IGZO (InGaZnO4), oxygen recoil atom, layered, Ga/Zn-ordered structure, axes b < a < c, bonded to 1 Ga and 3 In, 182-atom cell at 0 K, kicked about 3° off [-100], 28° from pointing at a bonded neighbour, on a line that passes 1.1 Å from the In atom 2.0 Å ahead, one trajectory after a recoil of 22.6 eV / r2SCAN molecular dynamics (remark: may be off, as a trajectory didn't conserve energy well) / In–In distance of closest approach in the simulation cell: 3.09 Å / closest approach between any indium atom and any oxygen atom in the cell: 1.45 Å / closest approach between any indium atom and any zinc atom in the cell: 2.99 Å / O–O distance of closest approach in the simulation cell: 1.18 Å / closest approach between any oxygen atom and any zinc atom in the cell: 1.60 Å / Zn–Zn distance of closest approach in the simulation cell: 2.90 Å